First-principles data

* tetragonal MnNiP [P4/nmm, #129]: r2SCAN+rVV10 largest atomic magnetic moment 3.34 Bohr magnetons, magnetization 0.00 T, magnitude of the spin polarisation of the Fermi-level density of states 0.0 %, E(lowest non-FM order) − E(FM) -190.7 meV per magnetic atom
* hexagonal IrSnY [P6̄2m, #189]: r2SCAN+rVV10 theoretical density 10.62 g/cm³, cohesive energy of the solid 6.06 eV/atom, electronic density of states at the Fermi level N(EF) 0.642 per eV per atom